compound  case  functional  remark  result
bare TiN(100)  reaction Mo(NtBu)2(NMe2)2 → Mo(NtBu)2(NMe2)* + NMe2* (Mo(NtBu)2(NMe2)2 = bis(tert-butylimido)bis(dimethylamido)molybdenum) at a full inhibitor layer of acetylacetone (enol) (bound by Hacac → C5H7O2* + ½ H2; 3.4 per nm²), 1.78 nm² cell, gas at 10 Pa  transition-state theory on rev-vdW-DF2//r2SCAN+rVV10  not checked against measurements; from a constrained structure, not a true saddle; with estimated vibrations  log10 of the reactive uptake coefficient at 250 °C -47.1
gas-phase ligand exchange Cu(iPr-amd) + AlCl3 → CuCl + Al(iPr-amd)Cl2  iPr-amd: N,N'-diisopropylacetamidinate  transition-state theory with Eckart tunneling on ωB97M-V//ωB97X-D3(BJ)  not checked against measurements; in ωB97M-V at 300 °C it's limited by collisions, so only an upper bound; overstated, as the saddle lies below the reactants; the pair may be trapped as a complex  high-pressure-limit log₁₀(reaction efficiency per collision) at 100 °C 0.0; high-pressure-limit log₁₀(reaction efficiency per collision) at 200 °C 0.0; high-pressure-limit log₁₀(reaction efficiency per collision) at 300 °C 0.0; high-pressure-limit log₁₀(reaction efficiency per collision) at 400 °C 0.0
vapor-phase conversion of HfF<sub>4</sub> and SiH<sub>2</sub>Cl<sub>2</sub> into HfHF<sub>3</sub> and SiHCl<sub>2</sub>F by exchange of ligands  -  transition-state theory with Eckart tunneling on ωB97M-V//ωB97X-D3(BJ)  not checked against measurements  high-pressure-limit log₁₀(reaction efficiency per collision) at 100 °C -14.4; high-pressure-limit log₁₀(reaction efficiency per collision) at 200 °C -12.5; high-pressure-limit log₁₀(reaction efficiency per collision) at 300 °C -11.3; high-pressure-limit log₁₀(reaction efficiency per collision) at 400 °C -10.4
clean Mo(110)  reaction MoCl5 → MoCl4* + Cl* at a full inhibitor layer of ethanol (bound by EtOH → C2H5O* + ½ H2; 5.9 per nm²), in-plane cell area 1.54 nm², pressure of the gas 10 Pa  transition-state theory on rev-vdW-DF2//r2SCAN+rVV10  not checked against measurements; an upper limit; the inhibitors move aside, over an unknown barrier; with estimated vibrations  log10 of the reactive uptake coefficient at 400 °C 0.0
amorphous Ta<sub>2</sub>O<sub>5</sub> with 4.7×10¹⁴ OH/cm²  reaction O-H* + Ru(EtCp)2 → O-Ru(EtCp)* + EtCpH (Ru(EtCp)2 = bis(ethylcyclopentadienyl)ruthenium) at a full inhibitor layer of bis(dimethylamino)dimethylsilane (bound by SiMe2(NMe2)2 + H* → SiC4H12N* + C2H7N; 3.1 per nm²), less one molecule per cell,, in-plane cell area 1.27 nm², pressure of the gas 10 Pa  transition-state theory on optB88-vdW//r2SCAN+rVV10  not checked against measurements; no saddle was found; one patch of a glass that a learned potential made; the products lie above the transition state; the slab has a lower form; with estimated vibrations  log10 of the reactive uptake coefficient at 250 °C -17.1
TaBr<sub>5</sub> + CH<sub>3</sub> → TaBr<sub>4</sub> + CH<sub>3</sub>Br (abstraction, gas phase)  -  transition-state theory with Eckart tunneling on ωB97M-V//ωB97X-D3(BJ)  not checked against measurements; strong spin-orbit coupling is left out  high-pressure-limit log₁₀(reaction efficiency per collision) at 100 °C -7.3; high-pressure-limit log₁₀(reaction efficiency per collision) at 200 °C -6.5; high-pressure-limit log₁₀(reaction efficiency per collision) at 300 °C -6.0; high-pressure-limit log₁₀(reaction efficiency per collision) at 400 °C -5.6
vapor-phase N<sub>2</sub>H<sub>4</sub> addition to WOCl<sub>4</sub> producing W(NH<sub>2</sub>NH)(OH)Cl<sub>4</sub>  -  transition-state theory with Eckart tunneling on ωB97M-V//ωB97X-D3(BJ)  not checked against measurements; may be far slower at low pressure  high-pressure-limit log₁₀(reaction efficiency per collision) at 100 °C -11.2; high-pressure-limit log₁₀(reaction efficiency per collision) at 200 °C -10.2; high-pressure-limit log₁₀(reaction efficiency per collision) at 300 °C -9.5; high-pressure-limit log₁₀(reaction efficiency per collision) at 400 °C -9.0
gas-phase reaction HfCpCl3 + SiH3OH → Hf(OSiH3)CpCl2 + HCl  second reactant: a molecular model of a lone silanol, in its smallest model; surface modeled: silica  transition-state theory with Eckart tunneling on ωB97M-V//ωB97X-D3(BJ)  not checked against measurements  high-pressure-limit log₁₀(reaction efficiency per collision) at 100 °C -7.5; high-pressure-limit log₁₀(reaction efficiency per collision) at 200 °C -7.2; high-pressure-limit log₁₀(reaction efficiency per collision) at 300 °C -7.0; high-pressure-limit log₁₀(reaction efficiency per collision) at 400 °C -6.9
amorphous Si<sub>3</sub>N<sub>4</sub> film surface with NH<sub>2</sub> and NH site densities of 4.3 and 4.3 nm⁻², respectively  reaction N-H* + HfCp2Cl2 → N-Hf(C5H5)2Cl* + HCl (HfCp2Cl2 = dichlorobis(cyclopentadienyl)hafnium), in-plane cell area 1.16 nm², pressure of the gas 10 Pa  transition-state theory on HSE06-D3(BJ)//r2SCAN+rVV10  r2SCAN+rVV10 missed its lab check on sticking probabilities; its edge-sharing tetrahedra may be unusually reactive; one patch of a glass that a learned potential made; the slab has a lower form  log10 of the reactive uptake coefficient at 250 °C -5.5
the gas-phase insertion Pt(MeCp)(CH3)3 + SiCl2 → Pt(SiCl2CH3)(MeCp)(CH3)2  -  transition-state theory with Eckart tunneling on ωB97M-V//ωB97X-D3(BJ)  this method missed its lab check on rates; may be far slower at low pressure  high-pressure-limit log₁₀(reaction efficiency per collision) at 100 °C -21.7; high-pressure-limit log₁₀(reaction efficiency per collision) at 200 °C -18.6; high-pressure-limit log₁₀(reaction efficiency per collision) at 300 °C -16.5; high-pressure-limit log₁₀(reaction efficiency per collision) at 400 °C -15.0
gas-phase formation of Pt(CH<sub>2</sub>CHCH<sub>2</sub>)(CH<sub>3</sub>O) and CH<sub>3</sub>CHCH<sub>2</sub> from Pt(CH<sub>2</sub>CHCH<sub>2</sub>)<sub>2</sub> and CH<sub>3</sub>OH by protonolysis  -  transition-state theory with Eckart tunneling on ωB97M-V//ωB97X-D3(BJ)  this method missed its lab check on rates  high-pressure-limit log₁₀(reaction efficiency per collision) at 100 °C -13.9; high-pressure-limit log₁₀(reaction efficiency per collision) at 200 °C -12.0; high-pressure-limit log₁₀(reaction efficiency per collision) at 300 °C -10.8; high-pressure-limit log₁₀(reaction efficiency per collision) at 400 °C -9.9
ZnCl<sub>2</sub> + SiHCl<sub>3</sub> → Zn(SiCl<sub>3</sub>)Cl + HCl (silylation, gas phase)  -  transition-state theory with Eckart tunneling on ωB97M-V//ωB97X-D3(BJ)  not checked against measurements  high-pressure-limit log₁₀(reaction efficiency per collision) at 100 °C -29.0; high-pressure-limit log₁₀(reaction efficiency per collision) at 200 °C -23.6; high-pressure-limit log₁₀(reaction efficiency per collision) at 300 °C -20.1; high-pressure-limit log₁₀(reaction efficiency per collision) at 400 °C -17.6